At the DFT-PBEsol level, the orthorhombic Ti2N2O(110) surface in Cmc21 (20.5 Å film) shows a surface energy of 1.2 J/m².

At the DFT (LDA) level, the (11-20) surface of FePtNi in P3m1 (6.7 Å film) (remark: doubtful: it includes the strain energy of another functional's geometry) shows a surface energy of 2.8 J/m².

At the MACE-MPA-0 (machine-learned potential) level, the rhombohedral InAlAsSb(11-20) surface in R3m (4.3 Å film) shows a surface energy of 0.3 J/m².

According to DFT (r2SCAN), the tetragonal Hf2Au(001) surface in I4/mmm (17.3 Å film) (remark: doubtful: it includes the strain energy of another functional's geometry) has a surface energy of 3.0 J/m².

According to DFT-PBEsol, the tetragonal CaMn2Ge2(100) surface in I4/mmm (5.9 Å film) has a surface energy of 1.6 J/m².

At the r²SCAN+rVV10 level, a (010)-oriented surface of orthorhombic aluminium niobate (AlNbO4) in Pbcn (16.9 Å film) shows a surface energy of 1.5 J/m².

According to DFT-PBEsol, the C54 titanium digermanide(010) surface in Fddd (6.4 Å film) has a surface energy of 1.5 J/m².

According to DFT-PBE, the (110) surface of SrCaPBr in P4/mmm (9.2 Å film) has a surface energy of 0.4 J/m².

At the DFT-PBE level, the hexagonal close-packed zirconium(11-20) surface (6.5 Å film) shows a surface energy of 1.7 J/m². Measurements on Zr (α (hcp), P63/mmc) find a mean surface energy of 1.9 J/m².

At the MACE-MPA-0 (machine-learned potential) level, the orthorhombic RhCo2(010) surface in Immm (7.2 Å film) shows a surface energy of 2.3 J/m².

According to DFT-PBEsol, the trigonal RbLi2H3(11-20) surface in P-3m1 (10.0 Å film) (remark: doubtful: it includes the strain energy of another functional's geometry) has a surface energy of -0.1 J/m².

At the DFT-PBEsol level, a (001)-oriented surface of ferruccite (sodium fluoroborate) (13.8 Å film) (remark: doubtful: it includes the strain energy of another functional's geometry) shows a surface energy of 0.1 J/m².